Simulation summary

| Formula | Space group | System | Theory | Remark | me* [m_0] |
|---|---|---|---|---|---|
| SrCa₂MoN₄ | No. 31 | external pressure of 4 GPa | DFT-PBEsol | doubtful | 1.35 |
| strontium nitride chloride (Sr₂NCl) | No. 227 | - | DFT-PBEsol | - | 0.47 |
| MgZn₆S₆Se | No. 160 | external pressure of 1.5 GPa | DFT-PBEsol | - | 0.17 |
| C₈H₄Cl₂N₂ | No. 15 | external pressure of 1 GPa | rVV10 | - | 3.15 |
| CdSc₂O₄ | No. 227 | external pressure of 4 GPa | DFT-r2SCAN | - | 0.39 |
| W₂MoS₄Te₂ | No. 8 | - | optB88-vdW | - | 0.69 |
| lead metagermanate (PbGeO₃) | No. 59 | - | r2SCAN+rVV10 | - | 0.43 |
| LuGa₂Al₄P₇ | No. 44 | - | DFT-PBEsol | - | 2.09 |
| Ga3Al3Sb2PAs3 | Cm | -1.5% uniaxial strain along [100] | DFT-r2SCAN | - | 0.25 |
| Na2TaVS4 | P-62m | - | DFT-r2SCAN | - | 0.64 |
| indium disilicate (In₂Si₂O₇) | No. 11 | - | mBJ | - | 0.43 |
| LuSeO₃F | No. 2 | biaxial ε∥ = -1.5%, (001) plane | DFT-PBEsol | doubtful | 1.85 |
| RuBi₄Br₂ | No. 87 | (110) plane strained biaxially by +3%, remaining dimensions unchanged | vdW-DF-cx | - | 0.77 |
| ZnBi₂O₄ | No. 12 | - | DFT-r2SCAN | doubtful | 0.73 |
| CaMg5As4 | P-3m1 | +2% biaxial strain in the (0001) plane, other dimensions held | DFT-r2SCAN | - | 0.38 |
| Mg3Zn3S2Se4 | Cm | - | DFT-r2SCAN | - | 0.19 |